Simulation summary

Ge7Si3 (Cm), In substituting for Si (site 3 of 3), 1 in 9; optB88-vdW (remark: doubtful: it includes the strain energy of another functional's geometry); substitution energy: 0.49 eV
beta-BiI (C2/m), Se substituting for I (site 2 of 2), 1 in 12; r2SCAN+D3(BJ) (remark: doubtful); substitution energy: 0.96 eV
layered hexagonal aluminum nitride (P6_3/mmc), substitutional Ge impurity at the Al site, 1 in every 16 substituted; PBE; substitution energy: 5.05 eV
ordered W0.5Mo0.5Se2 (P-6m2), substitutional Fe impurity at the Mo site, -1.6% biaxial strain in the (0001) plane, 1/4 doping; PET-OMat-S (machine-learned potential) (remark: doubtful: it includes the strain energy of another functional's geometry); substitution energy: 1.88 eV
MgCdZn2O4 (Amm2), substitutional Ag impurity at the Cd site, 1 in every 4 substituted; LDA (remark: doubtful: it includes the strain energy of another functional's geometry); substitution energy: 2.72 eV
TiAu4 (C2/m), substitutional Ag impurity at the Au site, 1 in every 24 substituted; PBEsol; substitution energy: 0.23 eV
Al4TeSe2S (P3m1), I substituting for Se (site 2 of 2), 1 in 8; PBE+D3(BJ); substitution energy: 1.09 eV
Pt2SSe2Te (P3m1), substitutional P impurity at the S site, 1 in every 4 substituted; LDA+SOC (remark: doubtful: it includes the strain energy of another functional's geometry); substitution energy: 0.18 eV